Calculated properties

We ran optB88-vdW on CBr4N2S3 (space group Pna2_1) and found that its volume per atom is 24 Å³ per atom.
We ran GFN1-xTB (tight binding) on IrRu8 (space group I4/mmm) (remark: without LO-TO splitting) and found that its highest Γ-point phonon frequency is 194 cm^-1.
We ran r²SCAN+D3(BJ) on NbSe2 (space group P6_3mc) and found that its lattice constant a is 3.461 Å, its c is 25.21 Å, its mass density is 6.372 g/cc, its mean NN distance is 2.595 Å, its d_min(Nb–first shell) is 2.591 Å and its largest Nb–ligand distance in the first coordination shell is 2.601 Å. As measured, NbSe2 (P63/mmc) has a density of 6.3 g/cm³.
When LuVPO (space group Pmma) (on the lattice of LuVAsO) is calculated with r²SCAN+D3(BJ), the total magnetic moment per atom is 0.0 Bohr magnetons per atom.
We ran r2SCAN meta-GGA on CoNiCuAl2 (space group P3m1) (at 3 GPa) and found that its lattice constant a is 3.899 Å, its c is 4.824 Å, its mass density is 6.148 g/cc and its mean NN distance is 2.362 Å.
We ran DFT (PBEsol) on MnFe3Co2Ni2 (space group Amm2) (remark: doubtful) and found that its DOS within ~0.2 eV of EF is 1.067 states/eV per atom, its spin polarization ratio near the Fermi energy is -6.88 % and its highest spin moment of any atom is 2.346 μB.
When MgHfO3 (space group P4mm) is calculated with MS2 (remark: doubtful), the direction-averaged hole mass mh (harmonic mean) is 1.753 m0.
When Ca2AuP (space group R3m) is calculated with N12 (remark: doubtful), the static dielectric constant κ is 17.
When ScGaAl2N4 (space group Pm) (Pm order with 46% unlike pairs) is calculated with DFT (PBEsol), the volume per atom is 12 Å³ per atom.
We ran PET-OMat-S (machine-learned potential) on HfCo4Ge6 (space group I-42m) and found that its volume per atom is 15 Å³ per atom.
We ran HSE06 hybrid DFT on FeMnPt4Ni4 (space group P4mm) (remark: not the ground state) and found that its formation enthalpy is -0.4 eV per atom.
When CoAu5 (space group P4/mmm) (+1.5% biaxial strain in the (001) plane, other dimensions held) is calculated with DFT (PBEsol), the DOS within ~0.2 eV of EF is 0.740 states/eV per atom, the spin polarization ratio near the Fermi energy is -64.07 %, the highest spin moment of any atom is 1.812 μB, the MAE density (easy axis if positive) is 0.350 MJ/m³, the orbital moment of the most magnetic element is 0.065 μB and the E_strain is 8.049 meV per atom.
We ran MS0 on Mn2Hg5Ga (space group Pbam) (remark: not the ground state) and found that its total magnetic moment per atom is 0.0 Bohr magnetons per atom.
We ran SevenNet-l3i5 (machine-learned potential) on Ti4Co2LiIn4 (space group P2/m) and found that its formation enthalpy is -0.3 eV per atom.
When C11H13ClN2O (space group P-1) (+1% uniaxial strain along [100]) is calculated with rVV10 (remark: doubtful), the electron band mass is 5.09 m0.
We ran r²SCAN+D3(BJ) on Li2TeCl6 (space group P-31c) (remark: doubtful) and found that its c is 11.69 Å.